harmonic transition-state theory on RPBE//rev-vdW-DF2 gives the reaction SiH2N(CH3)2* → N(CH3)2* + SiH2* on Si-terminated TiSi(210) (axes b < c < a) a log10 of the forward rate constant in s⁻¹ (200 °C) of 6.0, a log10 of the forward rate constant in s⁻¹ (300 °C) of 7.4, a log10 of the forward rate constant in s⁻¹ (400 °C) of 8.3 and a log10 of the backward rate constant in s⁻¹ (300 °C, per site at unit coverages) of 10.4. HSE06 (relaxed in HSE06) predicts that N occupying the oxygen site in underdense a-InGaZnO4 (ρ = 5.24 g cm⁻³) (at an O site originally bonded to Ga at 1.91 Å, Zn at 1.95 Å, In at 2.17 Å) (remark: a learned potential made the glass; not checked against measurements, and a related check on crystals missed; the RPA puts such levels lower in energy; one site in one model) has a transition level below conduction band (+1/-1) of 1.49 eV. HSE06+D3(BJ)//r2SCAN+rVV10 predicts that a single Ir adatom on Si(100)-(2×1):Cl (1 Cl per Si dimer atom) (including any reaction with the surface) (remark: the same calculation in r2SCAN+rVV10 missed its lab check; an atom lies within the surface; it reacts with the surface, and a lower structure may well be missing) has a binding energy against the free atom (positive if bound) of 5.66 eV. ωB97M-V//PBE0-D3(BJ) predicts that the gas-phase reaction Ge2H6 + H2O → GeH2(GeH3)(OH) + H2 (remark: not checked against measurements) has a reaction enthalpy at 298 K of 1.3 kJ/mol, a Gibbs energy of reaction at 298 K and 1 bar of 3 kJ/mol, a Gibbs energy of reaction at 500 K and 1 bar of 4 kJ/mol and a Gibbs energy of reaction at 700 K and 1 bar of 4 kJ/mol. Experimentally, Be5Hf (P6/mmm) has a = 4.519, c = 3.465 Å (D2d). r²SCAN predicts that Be5Hf in P6/mmm has a lattice constant a of 4.519 Å and a lattice constant c of 3.435 Å. ωB97M-V//ωB97X-D3(BJ) gives the gas-phase fragmentation [SbOBr2]⁺ (rearranged structure) → [SbOBr]⁺ + Br (remark: not checked against measurements) a dissociation energy at 0 K of 2.16 eV. rev-vdW-DF2 predicts that an ordered monolayer of the phosphonic acid C4H11O3P (R-PO(OH)2 → RPO3H* + H*, R = butyl, H* on a surface anion) on bare wurtzite ZnO(10-10) (2.98 molecules per nm², 1 per cell) has a number of gauche bonds in the tails of 0 per cell, a mean number of bonds to the surface of 2 per molecule and a mean bond length from the molecule's O to the surface's Zn of 1.96 Å. HSE06 + one-dimensional multiphonon theory gives the F_O–H_i pair in monoclinic HfO2 (on the O site with 3 Hf neighbours at a mean 2.08 Å, net spin 1 μB at charge +1 and 0 μB at charge 0, in a metastable form at charge +1) (remark: one charge is never the lowest (negative U); one vibration describes it poorly; other routes probably dominate; depends on where the coupling is taken; such values missed their lab check badly, and real capture can be far faster) a direct multiphonon capture cross-section at 300 K (electron capture at charge +1) of 8.6e-16 cm², a direct multiphonon capture cross-section at 150 K (electron capture at charge +1) of 3.5e-16 cm², a direct multiphonon capture cross-section at 450 K (electron capture at charge +1) of 2.1e-15 cm², a direct multiphonon capture coefficient at 300 K (electron capture at charge +1) of 8e-09 cm³/s and an activation energy of the capture cross-section near 300 K (electron capture at charge +1) of 0.05 eV.